amorphous InGaZnO4 of low density (5.53 g/cm³), O atom (bonded to 3 In and 1 Zn at 2.09 to 2.16 Å), defect-free, quenched sample 3 by DFT (r2SCAN) (remark: such values missed their lab check; a learned potential made the glass) => C_Q(¹⁷O) -2.88 MHz, quadrupolar asymmetry parameter ηQ 0.39
amorphous In-Ga-Zn oxide (In:Ga:Zn = 1:2:1), O atom (neighbours Ga at 1.83 Å (which has 4 O), Ga at 1.89 Å (4 O), Zn at 1.92 Å (4 O); 2.41 Å from the defect) at an O vacancy (charge 0; the missing O was bonded to 3 Ga; nearest metals Ga at 1.5 Å, Ga at 1.7 Å, Ga at 2.6 Å, Ga at 3.4 Å and Zn at 3.4 Å) by LAK on r2SCAN geometries (remark: such values missed their lab check; a learned potential made the glass) => C_Q(¹⁷O) 4.63 MHz, quadrupolar asymmetry parameter ηQ 0.54
amorphous In-Ga mixed oxide with a molar In-to-Ga ratio of 2:1, O atom (bonded to 1 In and 2 Ga; to 2 In and 2 Ga without the defect; 3.09 Å from the defect) at interstitial H (charge +1; as a hydroxyl; nearest metals Ga at 2.5 Å, Ga at 2.6 Å, Ga at 2.6 Å, In at 2.8 Å and In at 2.9 Å) by HSE06 on r2SCAN geometries (remark: such values missed their lab check; a learned potential made the glass; the sign means little, as η is near 1) => C_Q(¹⁷O) 3.55 MHz
In-Ga-Zn oxide (amorphous, 2:2:1 metal atomic ratio), O atom (bonded to 1 In and 2 Ga at 1.85 to 2.18 Å), defect-free, quenched sample 3 by r2SCAN with semicore states (remark: such values missed their lab check; a learned potential made the glass) => C_Q(¹⁷O) 4.29 MHz
In-Ga-Zn oxide (amorphous, 1:3:2 metal atomic ratio), O atom (bonded to 2 Ga and 1 Zn; 2.88 Å from the defect) at an O vacancy holding one H (charge -1; as H on metal; the missing O was bonded to 2 In and 1 Ga; nearest metals Ga at 1.8 Å, In at 1.8 Å, In at 2.0 Å, Ga at 3.2 Å and Ga at 3.2 Å) by HSE06 on r2SCAN geometries (remark: such values missed their lab check; a learned potential made the glass; it may ionize in a larger cell; metals trap two of the electrons, and in HSE06 such forms are almost never as stable as charge +1) => C_Q(¹⁷O) -4.52 MHz
amorphous In-Zn oxide (In:Zn = 1:1), O atom (bonded to 3 In and 1 Zn; to 4 In without the defect; 2.44 Å from the defect) at an O vacancy holding two H (charge 0; as two H on metals; the missing O was bonded to 4 In; nearest metals In at 2.1 Å, In at 2.1 Å, In at 2.3 Å, In at 2.5 Å and In at 3.5 Å) by DFT (r2SCAN) (remark: such values missed their lab check; a learned potential made the glass; includes a lasting rearrangement of the glass) => C_Q(¹⁷O) 2.59 MHz, quadrupolar asymmetry parameter ηQ 0.84
In-Ga-Zn oxide (amorphous, 1:4:1 metal atomic ratio), O atom (bonded to 3 Ga and 1 Zn at 1.88 to 2.11 Å), defect-free, quenched sample 1 by r2SCAN with semicore states (remark: such values missed their lab check; a learned potential made the glass) => C_Q(¹⁷O) -1.94 MHz
In-Ga-Zn oxide (amorphous, 4:1:1 metal atomic ratio), O atom (bonded to 2 In and 1 Zn; to 3 In and 1 Zn without the defect; 3.83 Å from the defect) at an O vacancy holding two H (charge +2; as one H on metal and a hydroxyl; the missing O was bonded to 3 In and 1 Ga; nearest metals In at 2.2 Å, In at 2.2 Å, In at 2.3 Å, Ga at 2.4 Å and In at 3.1 Å) by HSE06 on r2SCAN geometries (remark: such values missed their lab check; a learned potential made the glass) => C_Q(¹⁷O) 4.27 MHz